First-principles data

Compound  Space group  Case  measured  Method  Remark  Result
LuH3  P-3c1  Hf substituting for Lu, 1 in 6  -  vdW-DF-C09  doubtful: it includes the strain energy of another functional's geometry  ΔE_sub 0.93 eV
Pd₆Pt₂ZnCd₃  I4mm  -  -  r²SCAN+SOC  -  near-Fermi-level density of states (DOS, window half-width ≈ 0.4 eV) 0.625 states/eV per atom
ZnTeMoO₆  P2₁2₁2  isolated sheet, 2 layers  -  HSE06+D3  -  calculated min. direct gap 4.442 eV
Nb₄Ru₅Ni  C2/m  (110) slab, 8.0 Å film  -  LDA  -  E_vac − EF 4.03 eV
Ru₄Co₅  I4/mmm  -  -  GGA-PBEsol  -  volumetric mass density 11.18 g/cc; nearest-neighbor distance averaged over all atoms 2.501 Å; lattice constant a 7.588 Å; lattice parameter c 3.607 Å; average bond length from Co to its 12 closest atoms 2.527 Å
URhIn  P-62m  (10-10) surface, 6.2 Å film  -  GGA-PBEsol  -  maximum local spin moment 2.147 Bohr magnetons
calcium metavanadate (CaV₂O₆)  C2/m  Ta_{Ca}, 25% Ta  -  DD-r²SCANH  doubtful: the k-mesh, or the interpolation on it, may be too coarse  calculated widest DOS gap near the Fermi level EF 1.327 eV; calculated energy separation between the highest filled and lowest empty states 1.327 eV
NiAuIn4  P4/mmm  -  -  HISS  -  near-Fermi-level density of states (DOS, window half-width ≈ 0.4 eV) 0.305 states/eV per atom
HfRuNiZn  Pmmm  -  -  PET-OMat-S (machine-learned potential)  -  Hill-averaged shear modulus GH 72.05 GPa; Young's modulus (Voigt–Reuss–Hill average) 189.2 GPa; Poisson's ratio (Hill) 0.313
HfSbS₄  C2/m  isolated sheet, 2 layers  -  rVV10  -  cleavage energy 0.38 J m-2
ZrSn₄S₇Se₃  P3m1  As_{Se} (site 1 of 3), 1 in 9  -  LDA  doubtful: it includes the strain energy of another functional's geometry  ΔE_sub 1.57 eV
InAl5  P4/mmm  Ge substituting for Al (site 1 of 3), 1 in 20  -  HSE  -  ΔE_sub 0.38 eV
Pt₂Ni₁₂Si₇  P6̄  neutral V_{Pt} (site 2 of 2), 42-atom cell  -  r²SCAN+rVV10+SOC  -  near-Fermi-level density of states (DOS, window half-width ≈ 0.4 eV) 0.426 states/eV per atom
La₃CSb  P6₃/mmc  -  -  r²SCAN  -  formation energy -0.79 eV per atom
In2Ga3P5  C2  -  Ga0.6In0.4P (alloy, F-43m): optical gap = 1.85 eV (continuous film 3-3.5 nm thick on GaP(111), ion-implanted and annealed, light absorption edge extrapolation)  HSE12  -  calculated widest DOS gap near the Fermi level EF 2.405 eV; calculated energy separation between the highest filled and lowest empty states 2.405 eV
In₄AlPSb₄  Cm  Sn_{In} (site 2 of 4), 1 in 12  -  r²SCAN  -  ΔE_sub 1.07 eV